DFT results

DFT-HSE06 predicts that Ba2Pd3Bi3 (Immm) has a density of states within about 0.4 eV of the Fermi energy of 0.265 states/eV per atom.
DFT-PBEsol predicts that Ni5Ag3In4 (P3m1) (+4.5% uniaxial strain along [11-20], other dimensions held) has a density of states within about 0.4 eV of the Fermi energy of 0.651 states/eV per atom and an applied uniaxial stress (σ > 0 for tension) of 7.756 GPa.
MN15-L gives Nb4CoPtAl6 (P-3m1) (-2.4% biaxial strain in the (0001) plane) a density of states within about 0.4 eV of the Fermi energy of 0.561 states/eV per atom.
HSE06+D3(BJ) predicts that VPt3Se4Te4 (P3m1) (spins alternating (10-10) planes) has a density of states within about 0.4 eV of the Fermi energy of 0.193 states/eV per atom and a maximum spin magnetic moment on a single atom of 1.901 Bohr magnetons.
DFT-PBEsol predicts that lithium iron dioxide (I4_1/amd) (spins up-up-down-down) has a density of states within about 0.4 eV of the Fermi energy of 0.719 states/eV per atom, a maximum spin magnetic moment on a single atom of 2.550 Bohr magnetons and a ΔE vs. the FM-start solution of 19.95 meV per Fe atom. Experimentally, LiFeO2 (tetragonal, I41/amd) has an ordered moment of 4.5 μB (for Fe, 77 K).
DFT-PBEsol gives Sn2BiScSe5 (Cmc21) a density of states within about 0.4 eV of the Fermi energy of 0.177 states/eV per atom.
r2SCAN-L gives σ-Ta2Al (P4_2/mnm) a density of states within about 0.4 eV of the Fermi energy of 0.619 states/eV per atom.
v2-sregTM predicts that ScGeTe4 (Cmc2_1) has a density of states within about 0.4 eV of the Fermi energy of 0.416 states/eV per atom.
DFT-HSE06 gives AlTeS (P2_1/c) (+1.5% shear strain between [010] and [001]) (remark: doubtful) a density of states within about 0.4 eV of the Fermi energy of 0.175 states/eV per atom.
MVS gives Sr2Cu2O5 (Pbam) (+2.4% uniaxial strain along [100]) a density of states within about 0.4 eV of the Fermi energy of 0.615 states/eV per atom.
vdW-DF2 predicts that Mg2GdAg (I4/mmm) (at 3 GPa) has a density of states within about 0.4 eV of the Fermi energy of 1.538 states/eV per atom and a maximum spin magnetic moment on a single atom of 6.851 Bohr magnetons.
DFT-r2SCAN predicts that V15Fe (Cmmm) (at 4 GPa) has a density of states within about 0.4 eV of the Fermi energy of 1.361 states/eV per atom.
DFT-HSE06 gives YTiZr6Cu4 (I4mm) a density of states within about 0.4 eV of the Fermi energy of 0.473 states/eV per atom.
PBEsol+SOC gives FeIr3 (Pm-3m) a density of states within about 0.4 eV of the Fermi energy of 1.082 states/eV per atom, a maximum spin magnetic moment on a single atom of 2.252 Bohr magnetons and a magnitude of the largest atomic orbital magnetic moment of 0.085 Bohr magnetons.
r2SCAN+D3(BJ)-ATM predicts that VSiC2 (P3m1) (+1% uniaxial strain along [11-20], other dimensions held) has a density of states within about 0.4 eV of the Fermi energy of 0.363 states/eV per atom.
DFT-HSE06 predicts that NbPt (Pnma) (on the lattice of NbCo) has a density of states within about 0.4 eV of the Fermi energy of 0.457 states/eV per atom.
rVV10 predicts that Ti2NbSnS8 (P2/m) has a density of states within about 0.4 eV of the Fermi energy of 0.348 states/eV per atom.
r2SCAN-L predicts that TiNbAl6 (Cmme) has a density of states within about 0.4 eV of the Fermi energy of 0.309 states/eV per atom.
DFT-r2SCAN predicts that GeSi3C3 (R3m) (at 5 GPa) has a density of states within about 0.4 eV of the Fermi energy of 0.173 states/eV per atom.
OFR2 predicts that WRe3P6Sb2 (Cm) has a density of states within about 0.4 eV of the Fermi energy of 0.326 states/eV per atom.
DFT-r2SCAN predicts that CoNiAl4O8 (F-43m) (remark: not the ground state) has a density of states within about 0.4 eV of the Fermi energy of 0.267 states/eV per atom, a spin polarisation of the electronic states near the Fermi level of -100 % and a maximum spin magnetic moment on a single atom of 2.529 Bohr magnetons.
DFT-r2SCAN gives Sc4NiPt3Cu4Sn4 (P-43m) (+3% biaxial strain in the (001) plane) a density of states within about 0.4 eV of the Fermi energy of 0.322 states/eV per atom and a mean biaxial stress (tension positive) of 1.775 GPa.
DFT-HSE06 gives Nb11Ta (Cmmm) (at 9 GPa) a density of states within about 0.4 eV of the Fermi energy of 1.143 states/eV per atom.
r2SCAN+SOC predicts that Rh3Ni3Ru2Al8 (P4/mmm) (+1% biaxial strain in the (001) plane) has a density of states within about 0.4 eV of the Fermi energy of 0.333 states/eV per atom, a ΔE vs. the undeformed cell of 2.821 meV per atom and a mean biaxial stress (tension positive) of 3.356 GPa.